## the reaction cyclo[CH(SiCl2)CHCHCHCH]* → (Cp)* + SiCl2* on Si-terminated HfSi(210) (axes b < c < a)
rev-vdW-DF2 results
remark: this method missed its lab check
barrier height from the adsorbed reactant to the transition state: 0.47 eV

## Si2H6* ⟶ SiH3SiH2* + H* on a 5.1 nm⁻² F-precovered, Si-terminated IrSi(011) surface (b < a < c), in-plane cell area 1.57 nm²
rev-vdW-DF2 results
remark: this method missed its lab check on clean surfaces' barriers; an adsorbed state may be short-lived; it may split as it lands
barrier height from the adsorbed reactant to the transition state: 0.09 eV

## elementary step Al(CH3)2Cl* → Al(CH3)2* + Cl* on RhAl(110) (Al/Rh termination) precovered with 5.9 Cl nm⁻², in-plane cell area 1.01 nm²
r²SCAN+rVV10//rev-vdW-DF2 results
remark: the same calculation in rev-vdW-DF2 missed its lab check on clean surfaces' barriers; the layer rearranges into a higher form than its reference, and a lower one may exist; an adsorbed state may be short-lived; only an estimate, as no saddle converged
barrier height from the adsorbed reactant to the transition state: 0.87 eV

## SiH3SiH2SiH2–H bond-breaking step Si3H8* → SiH3SiH2SiH2* + H* on Si-terminated t-WSi2(112) with 4.0 N(CH3)2 nm⁻² preadsorbed, in-plane cell area 1.24 nm²
r²SCAN+rVV10//rev-vdW-DF2 results
remark: the same calculation in rev-vdW-DF2 missed its lab check on clean surfaces' barriers
barrier height from the adsorbed reactant to the transition state: 0.73 eV
E_a,rev (from separately adsorbed products): 1.47 eV
transition-state energy relative to the gas-phase reactant: 0.29 eV
change in transition-state energy from the clean surface, with both energies relative to the gas: 0.54 eV

## the reaction HCN* → CH* + N* on Sc/Si-terminated ScSi(010) (axes c < a < b)
rev-vdW-DF2 results
remark: this method missed its lab check
barrier height from the adsorbed reactant to the transition state: 0.88 eV
transition-state energy relative to the gas-phase reactant: -0.90 eV

## elementary step Ta(CH3)NCl2(ad) → TaNCl2(ad) + CH3(ad) on ε-TaN(10-11) terminated by N atoms
optB88-vdW//rev-vdW-DF2 results
remark: the same calculation in rev-vdW-DF2 missed its lab check; an earlier saddle may be higher
barrier height from the adsorbed reactant to the transition state: 0.56 eV

## CH3NC(CH2)N(ads) → CH2CN(ads) + CH3N(ads) on η2-phase CuAl(001), Al/Cu-terminated, Miller indices referred to axes b < c < a
optB88-vdW//rev-vdW-DF2 results
remark: the same calculation in rev-vdW-DF2 missed its lab check; the barrier may be too low, as DFT didn't follow the whole path
barrier height from the adsorbed reactant to the transition state: 1.46 eV

## dissociation of adsorbed CH3CCH into adsorbed CH2CCH and H on the Al/Ru-terminated RuAl(110) surface
optB88-vdW//rev-vdW-DF2 results
remark: the same calculation in rev-vdW-DF2 missed its lab check
barrier height from the adsorbed reactant to the transition state: 0.96 eV
transition-state energy relative to the gas-phase reactant: -1.94 eV

## NiAl(100), Al-terminated: cyclo[C(CHCH)CCCHCH]* → CHCHCCHCHCC*
rev-vdW-DF2 results
remark: this method missed its lab check
barrier height from the adsorbed reactant to the transition state: 1.84 eV

## elementary step SiH2I2* → SiHI2* + H* on Mo3Si(110) (Si termination) with CO pre-adsorbed at 3.0 per nm², in-plane cell area 1.35 nm²
RPBE//rev-vdW-DF2 results
remark: it may split as it lands
barrier height from the adsorbed reactant to the transition state: 0.12 eV

## CHCHCCHC(ads) → CHCHCCH(ads) + C(ads) on Rh(100)
RPBE//rev-vdW-DF2 results
barrier height from the adsorbed reactant to the transition state: 1.06 eV

## CH3OH(ads) → CH3O(ads) + H(ads) on chd-precovered (1.2 nm⁻²) Ru(10-15), 1.69 nm² cell, chd: 1,3-cyclohexadiene
rev-vdW-DF2 results
remark: this method missed its lab check on clean surfaces' barriers
barrier height from the adsorbed reactant to the transition state: 0.55 eV
E_a,rev (from separately adsorbed products): 1.45 eV

## the reaction Ir(acac)3* → Ir(CH3C(O)CC(CH3)O)(acac)2* + H* on Ir(211) precovered with 5.5 O per nm², 1.82 nm² cell, acac: acetylacetonate
rev-vdW-DF2 results
remark: this method missed its lab check on clean surfaces' barriers; the layer rearranges into a higher form than its reference, and a lower one may exist; the search may have missed a lower arrangement of the layer
barrier height from the adsorbed reactant to the transition state: 1.19 eV
change in transition-state energy from the clean surface, with both energies relative to the gas: 1.68 eV

## Al(CH3)2Cl* dissociation to Al(CH3)2* and Cl* on the Al/Co-terminated CoAl(110) surface at a preadsorbed PF3 coverage of 3.3 nm⁻², in-plane cell area 0.91 nm²
r²SCAN+rVV10//rev-vdW-DF2 results
remark: the same calculation in rev-vdW-DF2 missed its lab check on clean surfaces' barriers; an adsorbate has partly split; the energy of spin polarization is rev-vdW-DF2's; the saddle is mainly another motion than the bond's breaking; the slab's lower magnetic state isn't used
barrier height from the adsorbed reactant to the transition state: 0.28 eV

## the reaction SiHCl* → SiH* + Cl* on Si/Ti-terminated C54-TiSi2(131) (axes a < b < c)
r²SCAN+rVV10//rev-vdW-DF2 results
remark: the same calculation in rev-vdW-DF2 missed its lab check; the saddle has no imaginary mode on a rigid slab
barrier height from the adsorbed reactant to the transition state: 0.00 eV

## the reaction Co(CO)3(NO)* → Co(CO)3* + NO* on Co/Si-terminated CoSi(100) precovered with 20.5 Co per nm², 1.17 nm² cell
optB88-vdW//rev-vdW-DF2 results
remark: the same calculation in rev-vdW-DF2 missed its lab check on clean surfaces' barriers; an adsorbed state may be short-lived; it may split as it lands
barrier height from the adsorbed reactant to the transition state: 0.21 eV